Calculated properties

MgY3GaSi in I4/mmm by GGA-PBEsol => N(E) within ~0.4 eV of EF 0.702 states/eV per atom, shear modulus (VRH average) 23.01 GPa, Young's modulus (Voigt–Reuss–Hill average) 61.30 GPa, maximum phonon frequency at Γ (simulation cell) 237.8 cm^-1, excess enthalpy over a mechanical mixture of P4/mmm MgY3Ga2 and P4/mmm MgY3Si2 1.636 meV/atom, Poisson's ratio from the Hill-averaged bulk and shear moduli 0.332
InAu5Al in P4/mmm by PET-OMat-S (machine-learned potential) => cell volume per atom 18.9 Å3/atom
W3S8O in Cmmm, No. 65 by HSE12s+SOC => cell volume per atom 25.8 Å3/atom
zirconium orthogermanate in Cmmm, No. 65, under uniaxial strain of -0.75% in the [100] direction by SevenNet-l3i5 (machine-learned potential) => strain energy per atom 0.615 meV/atom, applied uniaxial stress (σ > 0 for tension) -2.278 GPa